| formula | case | method | remark | Gibbs energy of the reactant complex relative to the separated reactants (25 °C) [kJ/mol] | Gibbs energy of the first transition state relative to the separated reactants (Si-O forms, 25 °C) [kJ/mol] | Gibbs energy of the intermediate relative to the separated reactants (adduct, 25 °C) [kJ/mol] | Gibbs energy of the second transition state relative to the separated reactants (Si-O breaks and H transfer, 25 °C) [kJ/mol] | Gibbs energy of the product complex relative to the separated reactants (25 °C) [kJ/mol] |
|---|---|---|---|---|---|---|---|---|
| the aqueous cleavage of the Si-O bond of Si(OSiH3)2Cl-OSiH3 (a cluster model of SiO2) by H3PO4 | 3 further explicit waters, etchant at 1 mol/L, associative path | ωB97M-V/SMD//B3LYP-D4 | this method missed its lab check | 35.0 | 52.4 | 43.6 | 79.3 | 49.1 |